Relaxed structures from a DFT study of atomic H adsorbed on Si-terminated Mo3Si(110) precovered with 4.4 Cl per nm²

They can include metastable forms and reference structures, such as a clean host or a free molecule. Learned potentials proposed many of the starting structures, and made any amorphous part.

A slab (Cl6HMo48Si24), relaxed in rev-vdW-DF2 with the first 32 atoms held:
79
Lattice="11.9807 0 0 -3.9936 11.2955 0 0 0 22.5" pbc="T T F"
Si 5.99 0 6
Si 9.984 1.412 6
Si 1.997 2.824 6
Si 5.99 4.236 6
Si -1.997 5.648 6
Si 1.997 7.06 6
Si 5.99 8.472 6
Si -1.997 9.884 6
Mo 0.499 0.706 6.865
Mo 3.494 0.706 6.865
Mo -0.499 3.53 6.865
Mo 8.486 3.53 6.865
Mo 4.493 6.354 6.865
Mo 7.488 6.354 6.865
Mo 0.499 9.178 6.865
Mo 3.494 9.178 6.865
Mo 7.987 0.706 7.729
Mo 5.99 2.118 7.729
Mo 3.994 3.53 7.729
Mo 1.997 4.942 7.729
Mo 0 6.354 7.729
Mo -1.997 7.766 7.729
Mo 7.987 9.178 7.729
Mo 5.99 10.589 7.729
Mo 1.498 2.118 8.594
Mo 10.483 2.118 8.594
Mo 6.489 4.942 8.594
Mo 9.485 4.942 8.594
Mo 2.496 7.766 8.594
Mo 5.491 7.766 8.594
Mo -1.498 10.589 8.594
Mo 1.498 10.589 8.594
Si 11.977 0.002 9.431
Si 3.993 1.414 9.43
Si 7.979 2.827 9.442
Si 0.006 4.233 9.444
Si 3.987 5.646 9.441
Si 7.995 7.055 9.43
Si 3.999 9.877 9.43
Si -0.001 8.472 9.45
Mo 9.428 0.628 10.327
Mo 6.527 0.802 10.318
Mo 5.44 3.438 10.336
Mo 2.54 3.618 10.343
Mo 1.454 6.265 10.341
Mo -1.441 6.43 10.338
Mo -2.547 9.092 10.338
Mo 6.56 9.259 10.323
Mo 1.992 0.696 11.088
Mo 9.976 3.518 11.096
Mo 5.993 6.348 11.087
Mo 2.013 9.191 11.114
Mo 0.016 10.605 11.149
Mo -0.013 2.103 11.159
Mo 7.989 4.93 11.161
Mo 4.008 7.77 11.157
Mo 4.41 1.932 12.096
Mo 7.563 2.261 12.147
Mo 0.408 4.753 12.116
Mo 3.579 5.132 12.118
Mo 8.368 7.579 12.081
Mo -0.426 7.941 12.105
Mo 4.443 10.475 12.059
Mo 7.549 10.765 12.126
Si 6.084 0.055 12.698
Si 9.953 1.377 12.731
Si 1.989 2.85 12.699
Si 5.985 4.192 12.698
Si -2.005 5.704 12.729
Si 1.993 7.029 12.706
Si 6.051 8.528 12.686
Si -1.98 9.86 12.69
H 7.326 7.943 13.646
Cl 3.183 2.072 14.417
Cl -0.77 4.889 14.423
Cl 4.82 5.001 14.431
Cl 0.822 7.828 14.43
Cl -3.246 10.506 14.427
Cl 8.8 2.118 14.505

A slab (Cl6HMo48Si24), relaxed in rev-vdW-DF2 with the first 32 atoms held:
79
Lattice="11.9807 0 0 -3.9936 11.2955 0 0 0 22.5" pbc="T T F"
Si 5.99 0 6
Si 9.984 1.412 6
Si 1.997 2.824 6
Si 5.99 4.236 6
Si -1.997 5.648 6
Si 1.997 7.06 6
Si 5.99 8.472 6
Si -1.997 9.884 6
Mo 0.499 0.706 6.865
Mo 3.494 0.706 6.865
Mo -0.499 3.53 6.865
Mo 8.486 3.53 6.865
Mo 4.493 6.354 6.865
Mo 7.488 6.354 6.865
Mo 0.499 9.178 6.865
Mo 3.494 9.178 6.865
Mo 7.987 0.706 7.729
Mo 5.99 2.118 7.729
Mo 3.994 3.53 7.729
Mo 1.997 4.942 7.729
Mo 0 6.354 7.729
Mo -1.997 7.766 7.729
Mo 7.987 9.178 7.729
Mo 5.99 10.589 7.729
Mo 1.498 2.118 8.594
Mo 10.483 2.118 8.594
Mo 6.489 4.942 8.594
Mo 9.485 4.942 8.594
Mo 2.496 7.766 8.594
Mo 5.491 7.766 8.594
Mo -1.498 10.589 8.594
Mo 1.498 10.589 8.594
Si 4 1.409 9.421
Si 7.983 2.825 9.44
Si -0.004 4.238 9.432
Si 3.988 5.641 9.429
Si 7.984 7.058 9.448
Si 4.013 9.871 9.433
Si 7.983 11.287 9.434
Si 0.002 8.468 9.451
Mo 9.437 0.623 10.334
Mo 6.572 0.776 10.309
Mo 5.439 3.444 10.331
Mo 2.532 3.628 10.315
Mo 1.445 6.261 10.336
Mo -1.458 6.438 10.343
Mo -2.534 9.084 10.337
Mo 6.56 9.257 10.38
Mo 2.015 0.72 11.101
Mo 0.005 2.131 11.139
Mo 9.971 3.518 11.091
Mo 5.977 6.325 11.101
Mo 3.974 7.728 11.131
Mo 2.009 9.188 11.115
Mo 0.025 10.607 11.143
Mo 7.977 4.924 11.168
Mo 4.435 1.994 12.043
Mo 0.413 4.758 12.097
Mo 3.568 5.077 12.148
Mo 8.411 7.587 12.113
Mo -0.414 7.948 12.119
Mo 4.407 10.402 12.08
Mo 7.641 10.85 12.097
Mo 7.533 2.247 12.155
Si 6.079 0.061 12.699
Si 9.973 1.384 12.707
Si 2.084 2.883 12.685
Si 5.968 4.187 12.73
Si -2.001 5.679 12.71
Si 1.992 7.005 12.703
Si 5.917 8.462 12.687
Si -1.978 9.854 12.698
H 5.079 9.652 13.657
Cl -0.791 4.89 14.421
Cl 0.838 7.82 14.434
Cl 7.119 7.805 14.408
Cl -3.201 10.668 14.416
Cl 8.805 2.073 14.481
Cl 4.804 4.917 14.506

A slab (Cl6HMo48Si24), relaxed in rev-vdW-DF2 with the first 32 atoms held:
79
Lattice="11.9807 0 0 -3.9936 11.2955 0 0 0 22.5" pbc="T T F"
Si 5.99 0 6
Si 9.984 1.412 6
Si 1.997 2.824 6
Si 5.99 4.236 6
Si -1.997 5.648 6
Si 1.997 7.06 6
Si 5.99 8.472 6
Si -1.997 9.884 6
Mo 0.499 0.706 6.865
Mo 3.494 0.706 6.865
Mo -0.499 3.53 6.865
Mo 8.486 3.53 6.865
Mo 4.493 6.354 6.865
Mo 7.488 6.354 6.865
Mo 0.499 9.178 6.865
Mo 3.494 9.178 6.865
Mo 7.987 0.706 7.729
Mo 5.99 2.118 7.729
Mo 3.994 3.53 7.729
Mo 1.997 4.942 7.729
Mo 0 6.354 7.729
Mo -1.997 7.766 7.729
Mo 7.987 9.178 7.729
Mo 5.99 10.589 7.729
Mo 1.498 2.118 8.594
Mo 10.483 2.118 8.594
Mo 6.489 4.942 8.594
Mo 9.485 4.942 8.594
Mo 2.496 7.766 8.594
Mo 5.491 7.766 8.594
Mo -1.498 10.589 8.594
Mo 1.498 10.589 8.594
Si -0.002 0.004 9.45
Si 3.994 1.393 9.44
Si 7.991 2.826 9.449
Si 0.003 4.234 9.423
Si 3.989 5.651 9.436
Si 7.988 7.063 9.435
Si 4.003 9.88 9.444
Si -0.003 8.476 9.451
Mo 9.441 0.621 10.339
Mo 6.555 0.778 10.321
Mo 5.443 3.452 10.314
Mo 2.56 3.615 10.309
Mo 1.443 6.276 10.327
Mo -1.466 6.45 10.317
Mo -2.54 9.093 10.33
Mo 6.532 9.264 10.333
Mo 1.992 0.727 11.12
Mo 0.008 2.142 11.146
Mo 9.989 3.547 11.114
Mo 5.98 6.337 11.093
Mo 2.005 9.153 11.102
Mo 7.985 4.943 11.153
Mo 3.993 7.745 11.163
Mo 0.024 10.566 11.189
Mo 0.426 4.835 12.037
Mo 4.465 2.028 12.071
Mo 7.538 2.276 12.11
Mo 3.555 5.071 12.144
Mo 8.392 7.575 12.098
Mo 4.424 10.394 12.12
Mo 7.565 10.773 12.107
Mo -0.423 7.886 12.154
H 3.3 0.518 12.49
Si 6.055 0.048 12.71
Si 9.994 1.382 12.7
Si 2.067 2.94 12.695
Si 5.971 4.204 12.725
Si -1.92 5.707 12.694
Si 1.982 7.01 12.727
Si 6.009 8.501 12.709
Si -2.031 9.755 12.701
Cl 8.816 2.18 14.416
Cl 7.212 7.724 14.431
Cl 3.248 10.505 14.436
Cl -3.099 10.692 14.407
Cl 4.831 4.955 14.498
Cl 0.84 7.734 14.504

A slab (Cl6HMo48Si24), relaxed in rev-vdW-DF2 with the first 32 atoms held:
79
Lattice="11.9807 0 0 -3.9936 11.2955 0 0 0 22.5" pbc="T T F"
Si 5.99 0 6
Si 9.984 1.412 6
Si 1.997 2.824 6
Si 5.99 4.236 6
Si -1.997 5.648 6
Si 1.997 7.06 6
Si 5.99 8.472 6
Si -1.997 9.884 6
Mo 0.499 0.706 6.865
Mo 3.494 0.706 6.865
Mo -0.499 3.53 6.865
Mo 8.486 3.53 6.865
Mo 4.493 6.354 6.865
Mo 7.488 6.354 6.865
Mo 0.499 9.178 6.865
Mo 3.494 9.178 6.865
Mo 7.987 0.706 7.729
Mo 5.99 2.118 7.729
Mo 3.994 3.53 7.729
Mo 1.997 4.942 7.729
Mo 0 6.354 7.729
Mo -1.997 7.766 7.729
Mo 7.987 9.178 7.729
Mo 5.99 10.589 7.729
Mo 1.498 2.118 8.594
Mo 10.483 2.118 8.594
Mo 6.489 4.942 8.594
Mo 9.485 4.942 8.594
Mo 2.496 7.766 8.594
Mo 5.491 7.766 8.594
Mo -1.498 10.589 8.594
Mo 1.498 10.589 8.594
Si -0.002 0.004 9.441
Si 4.002 1.41 9.425
Si 7.987 2.825 9.438
Si -0.003 4.237 9.434
Si 3.986 5.65 9.44
Si 7.99 7.06 9.447
Si 0.003 8.471 9.45
Si 4.005 9.876 9.41
Mo 9.431 0.619 10.343
Mo 6.574 0.773 10.306
Mo 5.44 3.446 10.329
Mo 2.531 3.63 10.314
Mo 1.45 6.265 10.338
Mo -1.452 6.441 10.344
Mo -2.539 9.087 10.339
Mo 6.54 9.268 10.339
Mo 2.016 0.724 11.106
Mo 0.007 2.129 11.148
Mo 9.973 3.517 11.09
Mo 5.98 6.337 11.095
Mo 2.018 9.196 11.117
Mo 0.021 10.605 11.142
Mo 7.976 4.928 11.162
Mo 3.992 7.76 11.159
Mo 4.438 2.003 12.051
Mo 7.525 2.257 12.145
Mo 0.414 4.757 12.099
Mo 3.568 5.084 12.144
Mo 8.405 7.584 12.112
Mo -0.409 7.961 12.114
Mo 7.599 10.792 12.094
Mo 4.385 10.39 12.172
Si 6.062 0.08 12.691
Si 9.98 1.373 12.703
Si 2.084 2.884 12.69
Si 5.965 4.199 12.729
Si -2.005 5.674 12.702
Si 1.991 7.012 12.704
Si 5.978 8.493 12.697
Si -1.985 9.86 12.7
H 4.484 10.5 13.895
Cl 8.799 2.111 14.442
Cl -0.796 4.908 14.417
Cl 0.829 7.827 14.427
Cl 7.161 7.783 14.42
Cl -3.176 10.662 14.418
Cl 4.804 4.937 14.499

A slab (Cl6HMo48Si24), relaxed in rev-vdW-DF2 with the first 32 atoms held:
79
Lattice="11.9807 0 0 -3.9936 11.2955 0 0 0 22.5" pbc="T T F"
Si 5.99 0 6
Si 9.984 1.412 6
Si 1.997 2.824 6
Si 5.99 4.236 6
Si -1.997 5.648 6
Si 1.997 7.06 6
Si 5.99 8.472 6
Si -1.997 9.884 6
Mo 0.499 0.706 6.865
Mo 3.494 0.706 6.865
Mo -0.499 3.53 6.865
Mo 8.486 3.53 6.865
Mo 4.493 6.354 6.865
Mo 7.488 6.354 6.865
Mo 0.499 9.178 6.865
Mo 3.494 9.178 6.865
Mo 7.987 0.706 7.729
Mo 5.99 2.118 7.729
Mo 3.994 3.53 7.729
Mo 1.997 4.942 7.729
Mo 0 6.354 7.729
Mo -1.997 7.766 7.729
Mo 7.987 9.178 7.729
Mo 5.99 10.589 7.729
Mo 1.498 2.118 8.594
Mo 10.483 2.118 8.594
Mo 6.489 4.942 8.594
Mo 9.485 4.942 8.594
Mo 2.496 7.766 8.594
Mo 5.491 7.766 8.594
Mo -1.498 10.589 8.594
Mo 1.498 10.589 8.594
Si 0.006 0.003 9.441
Si 3.998 1.413 9.432
Si 7.974 2.821 9.435
Si 0.008 4.236 9.437
Si 3.986 5.648 9.447
Si 7.992 7.055 9.431
Si 0.001 8.464 9.445
Si 3.996 9.872 9.436
Mo 9.434 0.623 10.316
Mo 6.538 0.793 10.329
Mo 5.427 3.449 10.33
Mo 2.543 3.61 10.326
Mo 1.457 6.262 10.346
Mo -1.441 6.431 10.339
Mo -2.551 9.094 10.339
Mo 6.56 9.258 10.327
Mo 2.003 0.705 11.118
Mo 9.982 3.522 11.085
Mo 5.987 6.339 11.097
Mo 2.008 9.179 11.13
Mo 0.007 10.586 11.12
Mo -0.005 2.114 11.153
Mo 7.99 4.932 11.156
Mo 4.006 7.761 11.17
Mo 4.372 1.961 12.082
Mo 7.589 2.284 12.099
Mo 0.405 4.751 12.097
Mo 8.368 7.579 12.081
Mo -0.423 7.937 12.109
Mo 4.442 10.475 12.058
Mo 7.547 10.763 12.124
Mo 3.574 5.089 12.156
Si 9.954 1.373 12.723
Si 2.062 2.885 12.699
Si 5.978 4.182 12.703
Si -2.012 5.706 12.727
Si 1.999 7.001 12.716
Si 6.055 8.53 12.695
Si -1.971 9.854 12.693
Si 2.081 11.293 12.703
H 7.334 7.94 13.648
Cl 4.946 0.888 14.433
Cl -0.785 4.874 14.412
Cl 0.83 7.818 14.432
Cl -3.224 10.513 14.425
Cl 8.748 2.127 14.471
Cl 4.827 4.894 14.49
